Simulation summary

monoclinic ZrO2 [P21/c], Se on O's site, charge +3, spin 1/2, on the O site with 3 Zr at a mean 2.09 Å, about C1 symmetry, nucleus: Zr with 6 O at 2.03 to 2.33 Å and 1 Se at 2.98 Å, 2.98 Å from the atom with the most spin
functional: HSE
remark: this charge is never the stable one; the isotropic part lacks core polarization
⁹¹Zr anisotropic hyperfine coupling constant b (A∥ = a + 2b): -5.25 MHz